Simulation summary

Compound  Space group  Case  Method  Remark  Result
C14H14Cl2N4Zn  P2_1  missing hydrogen atom, site 2a at 0.35 0.9 0.86, in equilibrium with the phases into which the crystal would decompose  r2SCAN+rVV10 with HSE06 band edges  further charges may be stable  formation energy with Fermi level at valence band top (charge +1) 0.27 eV; formation energy with Fermi level at valence band top (charge 0) 2.70 eV; formation energy with Fermi level at valence band top (charge -1) 5.86 eV
KAsF6  R-3m  oxygen substitutional on fluorine, in the growth that favours it most  r2SCAN with HSE06 band edges  -  formation energy with Fermi level at valence band top (charge +2) -0.08 eV; formation energy with Fermi level at valence band top (charge +1) 0.36 eV; formation energy with Fermi level at valence band top (charge 0) 1.88 eV; formation energy with Fermi level at valence band top (charge -1) 6.63 eV